DFT results

a constant relaxation time in r2SCAN with spin-orbit coupling gives orthorhombic Ba1 Te3 Zr1 (space group No. 62) (temperature: 300, doping: 20) a Seebeck coefficient with 10²⁰ electrons per cm³ at 300 K from the bands alone of -133 μV/K and a Seebeck coefficient with 10²⁰ holes per cm³ at 300 K from the bands alone of 128 μV/K.
a constant relaxation time in r2SCAN with spin-orbit coupling gives CuPt-ordered GaAlAs2 (temperature: 300, doping: 20) a Seebeck coefficient with 10²⁰ electrons per cm³ at 300 K from the bands alone of -73 μV/K and a Seebeck coefficient with 10²⁰ holes per cm³ at 300 K from the bands alone of 117 μV/K.
a constant relaxation time in r2SCAN with spin-orbit coupling predicts that hexagonal Ga1 La1 Mg1 (space group No. 189) (temperature: 300, doping: 20) has a Seebeck coefficient with 10²⁰ electrons per cm³ at 300 K from the bands alone of -34 μV/K and a Seebeck coefficient with 10²⁰ holes per cm³ at 300 K from the bands alone of -12 μV/K.
a constant relaxation time in r2SCAN with spin-orbit coupling gives cubic antiperovskite Ca3SbN (temperature: 300, doping: 20) a Seebeck coefficient with 10²⁰ electrons per cm³ at 300 K from the bands alone of -74 μV/K and a Seebeck coefficient with 10²⁰ holes per cm³ at 300 K from the bands alone of 58 μV/K.
a constant relaxation time in r2SCAN with spin-orbit coupling predicts that orthorhombic N4 W1 Zn3 (space group No. 31) (temperature: 300, doping: 20) has a Seebeck coefficient with 10²⁰ electrons per cm³ at 300 K from the bands alone of -261 μV/K and a Seebeck coefficient with 10²⁰ holes per cm³ at 300 K from the bands alone of 167 μV/K.